compound, symmetry, case, method, remark, result
Bi2Ni, C2/m, -, SG4, -, density of states N(E) averaged over approximately EF ± 0.2 eV 0.450 states/eV per atom
Al3Cu2, P-3m1, +1.2% [11-20]/[0001] shear strain, TASK, -, density of states N(E) averaged over approximately EF ± 0.2 eV 0.183 states/eV per atom
GeO14Si3Y4, Pm, -, DFT-LDA, doubtful: it includes the strain energy of another functional's geometry, formation energy from the elements -3.38 eV/atom
AsCsLi2, R-3m, -, DFT (r2SCAN), -, electron effective mass 0.26 m_e